First-principles data

a-InGaZnO (In:Ga:Zn = 2:2:1), O atom (bonded to 2 In and 1 Ga; 1.85 Å from the defect) at interstitial H (charge +1; as a hydroxyl; nearest metals Ga at 2.4 Å, Ga at 2.4 Å, In at 2.9 Å, In at 3.1 Å and Ga at 3.1 Å) by r²SCAN (remark: not checked against measurements; a learned potential made the glass; without the cell's charged background, about 0.2 eV higher per unit of positive charge; with the core hole its sign may differ) => initial-state O 1s core-level shift (CLS) from the mean O binding energy in the defect-free film -0.02 eV, ΔEB(O 1s, initial state) with respect to the same site in the defect-free cell 0.36 eV
a-InGaZnO (In:Ga:Zn = 2:1:3), O atom (bonded to 2 In and 1 Ga; 1.95 Å from the defect) at interstitial H (charge +1; as a hydroxyl; nearest metals Zn at 2.5 Å, Zn at 2.5 Å, In at 2.7 Å, Zn at 2.7 Å and In at 3.0 Å) by r²SCAN (remark: not checked against measurements; a learned potential made the glass; without the cell's charged background, about 0.2 eV higher per unit of positive charge; with the core hole its sign may differ) => initial-state O 1s core-level shift (CLS) from the mean O binding energy in the defect-free film 0.40 eV, ΔEB(O 1s, initial state) with respect to the same site in the defect-free cell -0.08 eV
amorphous InGaZnO₄ cooled from the melt at 3 K/ps, O atom (bonded to 2 In and 1 Ga; to 2 In, 1 Ga and 1 Zn without the defect; 2.69 Å from the defect) at an O vacancy holding one H (charge +1; as H on metal; the missing O was bonded to 3 In; nearest metals In at 1.9 Å, In at 2.2 Å, In at 2.3 Å, Ga at 2.9 Å and Ga at 3.5 Å) by r²SCAN (remark: not checked against measurements; a learned potential made the glass; without the cell's charged background, about 0.2 eV higher per unit of positive charge; with the core hole its sign may differ) => initial-state O 1s core-level shift (CLS) from the mean O binding energy in the defect-free film -0.22 eV, ΔEB(O 1s, initial state) with respect to the same site in the defect-free cell -0.12 eV
amorphous In-Ga-Zn oxide (In:Ga:Zn = 3:1:1), O atom (bonded to 2 In, 1 Ga and 1 Zn; 3.70 Å from the defect) at interstitial H (charge -1; as H on metal; nearest metals Zn at 1.7 Å, In at 1.9 Å, Zn at 2.3 Å, In at 2.7 Å and In at 3.3 Å) by r²SCAN (remark: not checked against measurements; a learned potential made the glass; usually not the lowest form at this charge; includes a lasting rearrangement of the glass; without the cell's charged background, about 0.2 eV higher per unit of positive charge; with the core hole its sign may differ) => initial-state O 1s core-level shift (CLS) from the mean O binding energy in the defect-free film 0.16 eV, ΔEB(O 1s, initial state) with respect to the same site in the defect-free cell -0.04 eV
a-InGaZnO (In:Ga:Zn = 5:1:6), O atom (bonded to 3 In and 1 Zn; 2.66 Å from the defect) at an O vacancy (charge +2; the missing O was bonded to 1 In and 3 Zn; nearest metals Zn at 2.0 Å, In at 2.3 Å, Zn at 2.4 Å, Zn at 2.5 Å and In at 3.6 Å) by r²SCAN (remark: not checked against measurements; a learned potential made the glass; without the cell's charged background, about 0.2 eV higher per unit of positive charge; with the core hole its sign may differ) => initial-state O 1s core-level shift (CLS) from the mean O binding energy in the defect-free film 0.31 eV, ΔEB(O 1s, initial state) with respect to the same site in the defect-free cell 0.31 eV
a-InGaZnO (In:Ga:Zn = 1:1:4), O atom (bonded to 1 Ga and 2 Zn; 3.34 Å from the defect) at interstitial H (charge -1; as a hydroxyl; nearest metals Zn at 2.4 Å, Zn at 2.4 Å, Ga at 3.1 Å, In at 3.4 Å and Ga at 3.4 Å) by r²SCAN (remark: not checked against measurements; a learned potential made the glass; metals trap two of the electrons, and in HSE06 such forms are almost never as stable as charge +1; without the cell's charged background, about 0.2 eV higher per unit of positive charge; with the core hole its sign may differ) => initial-state O 1s core-level shift (CLS) from the mean O binding energy in the defect-free film -0.14 eV, ΔEB(O 1s, initial state) with respect to the same site in the defect-free cell 0.13 eV
Ga-Zn-O in the amorphous phase (Ga:Zn at. ratio 5:1), O atom (bonded to 4 Ga; to 3 Ga without the defect; 2.91 Å from the defect) at an O vacancy holding one H (charge -1; as H on metal; the missing O was bonded to 3 Ga; nearest metals Ga at 1.5 Å, Ga at 1.7 Å, Ga at 1.9 Å, Ga at 3.3 Å and Ga at 3.5 Å) by r²SCAN (remark: not checked against measurements; a learned potential made the glass; metals trap two of the electrons, and in HSE06 such forms are almost never as stable as charge +1; without the cell's charged background, about 0.2 eV higher per unit of positive charge; with the core hole its sign may differ) => initial-state O 1s core-level shift (CLS) from the mean O binding energy in the defect-free film -0.11 eV, ΔEB(O 1s, initial state) with respect to the same site in the defect-free cell -0.32 eV
a-InGaZnO (In:Ga:Zn = 1:4:1), O atom (bonded to 2 In and 2 Ga; 2.92 Å from the defect) at interstitial H (charge -1; as a hydroxyl; nearest metals Ga at 2.6 Å, In at 2.7 Å, In at 2.8 Å, In at 2.9 Å and Zn at 2.9 Å) by r²SCAN (remark: not checked against measurements; a learned potential made the glass; metals trap two of the electrons, and in HSE06 such forms are almost never as stable as charge +1; includes a lasting rearrangement of the glass; without the cell's charged background, about 0.2 eV higher per unit of positive charge; with the core hole its sign may differ) => initial-state O 1s core-level shift (CLS) from the mean O binding energy in the defect-free film 0.24 eV, ΔEB(O 1s, initial state) with respect to the same site in the defect-free cell -0.33 eV
In-Zn-O in the amorphous phase (In:Zn at. ratio 1:2), O atom (bonded to 3 In and 1 Zn; 3.21 Å from the defect) at an O vacancy holding two H (charge 0; as two H on metals; the missing O was bonded to 4 In; nearest metals In at 2.3 Å, In at 2.6 Å, In at 2.6 Å, In at 2.8 Å and Zn at 3.0 Å) by r²SCAN (remark: not checked against measurements; a learned potential made the glass; with the core hole its sign may differ) => initial-state O 1s core-level shift (CLS) from the mean O binding energy in the defect-free film 0.08 eV, ΔEB(O 1s, initial state) with respect to the same site in the defect-free cell 0.14 eV
a-InGaZnO (In:Ga:Zn = 1:3:6), O atom (bonded to 1 Ga and 2 Zn; to 1 In, 1 Ga and 2 Zn without the defect; 2.65 Å from the defect) at interstitial H (charge -1; as a hydroxyl; nearest metals Zn at 2.4 Å, Zn at 2.4 Å, Zn at 2.6 Å, Zn at 2.7 Å and In at 2.7 Å) by r²SCAN (remark: not checked against measurements; a learned potential made the glass; it may ionize in a larger cell; metals trap two of the electrons, and in HSE06 such forms are almost never as stable as charge +1; without the cell's charged background, about 0.2 eV higher per unit of positive charge; with the core hole its sign may differ) => initial-state O 1s core-level shift (CLS) from the mean O binding energy in the defect-free film -0.27 eV, ΔEB(O 1s, initial state) with respect to the same site in the defect-free cell -0.30 eV
a-InGaZnO (In:Ga:Zn = 3:1:2), O atom (neighbours Ga at 1.85 Å (which has 4 O), Zn at 1.94 Å (4 O), In at 2.06 Å (5 O)), defect-free, quenched sample 3 by r²SCAN (remark: not checked against measurements; a learned potential made the glass) => initial-state O 1s core-level shift (CLS) from the mean O binding energy in the defect-free film 0.23 eV
amorphous In-Ga-Zn oxide (In:Ga:Zn = 2:1:2), O atom (bonded to 1 In, 1 Ga and 1 Zn; 3.85 Å from the defect) at interstitial H (charge -1; as a hydroxyl; nearest metals Ga at 2.3 Å, In at 2.4 Å, Zn at 2.7 Å, In at 2.7 Å and Zn at 2.8 Å) by r²SCAN (remark: not checked against measurements; a learned potential made the glass; it may ionize in a larger cell; metals trap two of the electrons, and in HSE06 such forms are almost never as stable as charge +1; without the cell's charged background, about 0.2 eV higher per unit of positive charge; with the core hole its sign may differ) => initial-state O 1s core-level shift (CLS) from the mean O binding energy in the defect-free film -0.15 eV, ΔEB(O 1s, initial state) with respect to the same site in the defect-free cell 0.19 eV